Simulation summary

the reaction Ti(CH3CH(CH3)O)4* → Ti(CH3CH(CH3)O)3(CH3C(CH3)O)* + H* on Si-terminated C54-TiSi2(111) precovered with 7.7 CH3 per nm², 1.82 nm² cell by optB88-vdW//rev-vdW-DF2 (remark: the same calculation in rev-vdW-DF2 missed its lab check on clean surfaces' barriers; the surface itself rearranges; an adsorbed state may be short-lived; a lower path may have been missed) -> reaction barrier measured from the adsorbed reactant 2.13 eV
the reaction HfH(cyclo[CCHCHCHCH])CpCl* → HfH(cyclo[CCHCHCHCH])(Cp)* + Cl* on Hf/N-terminated HfN(100) by RPBE//rev-vdW-DF2 -> reaction barrier measured from the adsorbed reactant 0.30 eV
reaction Ir(C2H4)2(Cp)* → Ir(C2H4)(Cp)* + C2H4* on Ir(111) precovered with 5.6 CO per nm², 1.61 nm² cell by optB88-vdW//rev-vdW-DF2 (remark: the same calculation in rev-vdW-DF2 missed its lab check on clean surfaces' barriers; DFT didn't follow the whole path) -> reaction barrier measured from the adsorbed reactant 1.41 eV, transition-state energy referenced to the vapour-phase reactant 0.28 eV
Rh(acac)3* → Rh(CH₃C(O)CHC(CH₂)O)(acac)2* + H* step on rhodium (111) bearing 15.9 adsorbed Zn atoms per nm², 1.57 nm² cell, acac: acetylacetonate by r2SCAN+rVV10//rev-vdW-DF2 (remark: the same calculation in rev-vdW-DF2 missed its lab check on clean surfaces' barriers; the slab's lower magnetic state isn't used) -> reaction barrier measured from the adsorbed reactant 1.54 eV, transition-state energy referenced to the vapour-phase reactant 0.89 eV
the reaction Ru(C2H5)Cp(CO)2* → Ru(C2H5)(CO)2* + (Cp)* on Ru(0001) precovered with 5.0 O per nm², 1.59 nm² cell by rev-vdW-DF2 (remark: this method missed its lab check on clean surfaces' barriers; the barrier may be too high, as the path starts above the reactants' lowest state; DFT didn't follow the whole path) -> reaction barrier measured from the adsorbed reactant 1.06 eV, transition-state energy referenced to the vapour-phase reactant -1.20 eV
reaction AlH(CH3)2* → AlH(CH3)* + CH3* on Al-terminated RuAl(100) precovered with 1.9 dmbd per nm², 1.61 nm² cell, dmbd: 2,3-dimethylbutadiene by optB88-vdW//rev-vdW-DF2 (remark: the same calculation in rev-vdW-DF2 missed its lab check on clean surfaces' barriers) -> reaction barrier measured from the adsorbed reactant 0.86 eV, transition-state energy referenced to the vapour-phase reactant -0.94 eV
reaction Al(CH3CH(CH2)CH3)3* → Al(CH3CH(CH2)CH3)2* + CH3CH(CH2)CH3* on Al-terminated θ-CuAl2(001) precovered with 1.6 Me-amd per nm², 1.83 nm² cell, Me-amd: N,N'-dimethylacetamidinate by optB88-vdW//rev-vdW-DF2 (remark: the same calculation in rev-vdW-DF2 missed its lab check on clean surfaces' barriers) -> reaction barrier measured from the adsorbed reactant 0.32 eV, transition-state energy referenced to the vapour-phase reactant -1.51 eV
the reaction SiHF3* → SiHF2* + F* on Si-terminated ZrSi2(021) (axes c < a < b) by optB88-vdW//rev-vdW-DF2 (remark: the same calculation in rev-vdW-DF2 missed its lab check; DFT didn't follow the whole path) -> reaction barrier measured from the adsorbed reactant 0.49 eV, transition-state energy referenced to the vapour-phase reactant 0.21 eV
the reaction Ni(tmeda)Cl2* → Ni(CH3N(CH2)CH2CH2N(CH3)CH3)Cl2* + H* on Al-terminated Ni2Al3(10-11), tmeda: tetramethylethylenediamine by optB88-vdW//rev-vdW-DF2 (remark: the same calculation in rev-vdW-DF2 missed its lab check; it probably has a faster way to split) -> reaction barrier measured from the adsorbed reactant 1.40 eV, transition-state energy referenced to the vapour-phase reactant -3.63 eV
MoOCl₄(ads) → MoOCl₃(ads) + Cl(ads) on Mo(321) at a CO precoverage of 7.2 nm⁻², 1.11 nm² cell by r2SCAN+rVV10//rev-vdW-DF2 (remark: the same calculation in rev-vdW-DF2 missed its lab check on clean surfaces' barriers; the layer rearranges into a higher form than its reference, and a lower one may exist; it may split as it lands) -> reaction barrier measured from the adsorbed reactant 0.38 eV
reaction Zr(CH3CH(CH2)CH3)Cp2Cl* → ZrCp2Cl* + CH3CH(CH2)CH3* on Al-terminated D023-ZrAl3(110) by rev-vdW-DF2 (remark: this method missed its lab check; the saddle is mainly another motion than the bond's breaking) -> reaction barrier measured from the adsorbed reactant 0.46 eV
reaction Ni(CH2CHCH2)(Cp)* → Ni(Cp)* + CH2CHCH2* on Al/Ni-terminated NiAl(110) precovered with 5.3 CH3 per nm², 0.94 nm² cell by optB88-vdW//rev-vdW-DF2 (remark: the same calculation in rev-vdW-DF2 missed its lab check on clean surfaces' barriers; DFT didn't follow the whole path) -> reaction barrier measured from the adsorbed reactant 1.11 eV, transition-state energy referenced to the vapour-phase reactant 0.25 eV